Calculated properties

Q: What does rev-vdW-DF2 give for Co(iPr-dad) adsorbed on Al/Co-terminated CoAl(110) (iPr-dad: 1,4-diisopropyl-1,4-diazabutadiene)?
A: The minimum bond length from adsorbed-species cobalt to surface aluminum is 2.30 angstrom, the nearest-neighbor distance from adsorbate Co to surface Co is 2.42 angstrom, the minimum bond length from adsorbed-species nitrogen to surface cobalt is 1.94 angstrom, the minimum bond length from adsorbed-species carbon to surface cobalt is 2.09 angstrom, the d$_{max}$(C-C) within the adsorbate is 1.53 angstrom and the d(Co–N) in the adsorbate is 1.90 angstrom.